DFT results

Calculations on a neutral Ni-on-In antisite in Ni8In2Bi (space group P4/mmm) (44-atom cell, from the pure elements) with PBEsol yield an E_form of 0.8 eV.
Calculations on a neutral V vacancy (site 3 of 7) in V15Co (space group Cmmm) (32-atom cell, Co-rich) with PBEsol yield an E_form of 2.2 eV.
With r2SCAN+SOC, we obtain for a neutral Rh-on-W antisite (site 3 of 3) in W3Rh5 (space group Amm2) (32-atom cell, Rh-rich) (remark: doubtful: it includes the strain energy of another functional's geometry) an E_form of -0.6 eV.
With MACE-MPA-0 (machine-learned potential), we obtain for a neutral Fe vacancy (site 1 of 3) in Fe5Pt6Ni (space group Cmmm) (36-atom cell, from the pure elements) an E_form of 1.4 eV.